DFT results

Langmuir–Hinshelwood step N2H4* + Cl* → NH2NH* + HCl* on the (111) surface of Rh precovered with 4.0 Cl per nm², 1.01 nm² cell
functional: harmonic transition-state theory on optB88-vdW//rev-vdW-DF2
remark: the same calculation in rev-vdW-DF2 missed its lab check on clean surfaces' barriers
log10 of the forward rate constant in s⁻¹ (200 °C, per site at unit coverages): 1.9
log10 of the forward rate constant in s⁻¹ (300 °C, per site at unit coverages): 4.1
log10 of the forward rate constant in s⁻¹ (400 °C, per site at unit coverages): 5.6